Simulation summary

formula & symmetry & case & method & result \\
\hline
Na$_3$K$_2$SiP$_3$ & #14 & (101) face & DFT (r2SCAN) & surface formation energy 0.33 J/m^2 \\
RuLiO$_3$ & #161 & - & hybrid DFT (HSE06) & calculated E$_g$ 1.59 eV \\
Mg$_3$TeO$_5$ & #11 & - & r²SCAN+rVV10 & mean atomic volume 11.5 Å³/atom \\
PBrCl$_4$ & #129 & (100) face & r²SCAN+rVV10 & surface formation energy 0.16 J/m^2 \\